With r2SCAN, we obtain for Na2SrSbF [P4/mmm] a volume per atom of 23.3 A^3/atom.

Calculations on MgPd2 [Fd-3m] with HSE06 (remark: doubtful) yield a D(E) averaged from about 0.2 eV below to about 0.2 eV above E_F of 0.500 states/eV per atom.

Calculations on Sc4SbTe4 [C2/m] (-2% uniaxial strain along [001]) with HSE06 yield a D(E) averaged from about 0.2 eV below to about 0.2 eV above E_F of 0.271 states/eV per atom, an energy difference ΔE with respect to the unstrained lattice of 2.208 meV/atom and a σ (uniaxial, tension positive) of -1.300 GPa.

With M06-SX, we obtain for CdO2Sr [P3_121] a calculated direct band gap of 3.040 eV.

With PBEsol, we obtain for Hf3Mg3NiPd5 [Cmm2] a formation energy from the elements of -0.63 eV/atom.

With PBEsol, we obtain for AuPt5 [P4/mmm] (at 10 GPa) a volume per atom of 14.8 A^3/atom.

With PET-MAD-S 1.6 (machine-learned potential), we obtain for Ca3GeSn2Te6 [P1] an aggregate shear-wave velocity V_S of 2.078 km/s and a Debye characteristic temperature from elastic data of 215.6 K.

With r2SCAN, we obtain for CoCuIn2 [Imm2] a D(E) averaged from about 0.2 eV below to about 0.2 eV above E_F of 0.397 states/eV per atom, a mean Fermi speed of 5.187 10⁵ m/s, a degree of spin polarisation around E_F of -24.90 % and a maximum site-projected spin moment of 1.402 μ_B.